First-principles data

Formula  Symmetry  System  Method  Remark  Highest Γ-point phonon frequency [cm⁻¹]
TaPtS₄  P2/m  -  rVV10  without LO-TO splitting  334
TaCo4Ga3  I4/mmm  -  PET-OMat-S (machine-learned potential)  without LO-TO splitting  246
BaPbTi2O6  Pmm2  -  MACE-MPA-0+D3(BJ) (machine-learned potential)  without LO-TO splitting  765
SnTiBr₆  C2/m  -  PET-OMat-S+D3(BJ) (machine-learned potential)  without LO-TO splitting  239
C₇H₇N₅O₂S  P1̄  at 6 GPa  r²SCAN+D3(BJ)  without LO-TO splitting  3606
Li₄NI  P4/nmm  -  DFT (LDA)  without LO-TO splitting  715
CH7Ga3O  P-1  -  r²SCAN+D3(BJ)  without LO-TO splitting  2184
Ba₄Al₆O₁₂S  I4̄3m  -  DFT (PBEsol)  without LO-TO splitting  930